When the reaction MoO2Cl2 → MoO2Cl* + Cl* at a full inhibitor layer of 3-hexyne (bound by hexyne → C6H9* + ½ H2; 2.7 per nm²), less one molecule per cell, on bare Cu(111) surface (1.48 nm² supercell, gas pressure 10 Pa) is calculated with transition-state theory on r2SCAN+rVV10 (remark: not checked against measurements; from a constrained structure, not a true saddle; the inhibitors move aside, over an unknown barrier; with estimated vibrations), the log10 of the reverse rate constant in s⁻¹ at 400 °C is 10.4 and the log10(forward TOF / s⁻¹) at 400 °C, without the back reaction is 4.2.

When an ordered monolayer of the alcohol C8H18O (R-OH → RO* + ½ H2, R = octyl) on pristine Co(0001) (1-molecule cell, 3.81 molecules/nm²) is calculated with optB88-vdW on rev-vdW-DF2 geometries (remark: not checked against measurements; uncertain by about 0.2 μB), the Δμ_spin of the ferromagnetic slab (coated − uncoated) is 0.1 μB per molecule.

We ran r2SCAN+rVV10 on a gain peak (mostly the symmetric C-H stretch of CH3 bonded to C) in the infrared difference spectrum (after less before, reacting groups only, field normal to the surface, 20 cm-1 line width) of the step EtSH → SEt* + H* (EtSH dissociates at a bond to H) on bare Ru(0001) (1.0 nm² cell) (remark: such values missed their lab check in r2SCAN+rVV10; the product may have lower forms) and found that its harmonic wavenumber is 3012 cm-1.

When Ru(CH3CH(CH2)CH3)Cl(CO)3(ad) → Ru(CH3C(CH2)CH3)Cl(CO)3(ad) + H(ad) (RuAl(100) slab, Al termination) is calculated with rev-vdW-DF2 (remark: this method puts whole depositions too far uphill), the reaction energy relative to isolated adsorbed species, without coadsorbate interactions is 0.31 eV.

When the aqueous equilibrium [Pb(H2O)6]²⁺ ⇌ [Pb(OH)(H2O)4]⁺ + H2O + H⁺ is calculated with r2SCAN-D4/SMD//B3LYP-D4 with no outer waters and a literature proton hydration energy (remark: the same calculation in ωB97M-V/SMD missed its lab check; the method's mean absolute error on like measurements is 4.0 log units), the pK_a at 25 °C is 6.4.

We ran ωB97X-D3(BJ) on the gas-phase ligand exchange Ru(C2H5)Cp(CO)2 + SiH3N(CH3)2 → Ru(N(CH3)2)Cp(CO)2 + SiH3CH2CH3 and found that its reaction entropy change ΔS at 298 K and a pressure of 1 bar is -9.9 J/(mol K) and its change in zero-point energy on reaction is -2.8 kJ mol⁻¹.

When a Zn atom (bonded to 4 O at 1.99 to 2.09 Å) in indium zinc oxide (amorphous, 1 In per 5 Zn) (sample 1, generated by quenching, no defect introduced) is calculated with LAK on r2SCAN geometries (remark: such values missed their lab check; a learned potential made the glass), the QCC C_Q for Zn-67 is 29.1 MHz.

When CH3CH2CH2(ads) on Rh(211) is calculated with RPBE//rev-vdW-DF2 (remark: the same calculation in rev-vdW-DF2 missed its lab check), the E_f (vs. CH4(g), H2(g)) is 2.22 eV.

When the gas-phase ion-pair formation e⁻ + MoMeCl2 → MoMeCl⁺ + Cl⁻ + e⁻ is calculated with r2SCAN-D4//ωB97X-D3(BJ) (remark: not checked against measurements), the thermochemical threshold E_th(0 K) is 8.63 eV.

When the fcc Ir(111) / Si-terminated fluorite NiSi2(111) junction (lower crystal first, 13:7 ratio of surface cells, max. strain 1.4%, 5° between close-packed directions of adjacent crystals) is calculated with r2SCAN meta-GGA (remark: this method missed its lab check; an idealized interface), the work of adhesion of NiSi2 on Ir is 3.63 J/m2.

We ran r2SCAN ΔSCF on a Ga atom (neighbours O at 1.80, 1.85 and 1.88 Å; H at 1.58 Å; nearest metal In at 2.99 Å; 1.58 Å from the defect) at an O vacancy holding one H (charge -1; as H on metal; the missing O was bonded to 1 In and 2 Ga; nearest metals Ga at 1.8 Å, In at 2.0 Å, Ga at 2.7 Å, Ga at 3.0 Å and Ga at 3.5 Å) in indium gallium oxide (amorphous, 3 In per 1 Ga) (remark: not checked against measurements; a learned potential made the glass; it may ionize in a larger cell; metals trap two of the electrons, and in HSE06 such forms are almost never as stable as charge +1; without the cell's charged background, about 0.2 eV higher per unit of positive charge) and found that its ΔBE(Ga 2p) relative to the Ga mean in the defect-free film is -0.23 eV.

When cleavage of the TaCl5–PH3 bond in gas-phase TaCl5(PH3) is calculated with B2GP-PLYP-D3(BJ)//ωB97X-D3(BJ) (remark: not checked against measurements), the 0 K bond dissociation energy is 0.77 eV.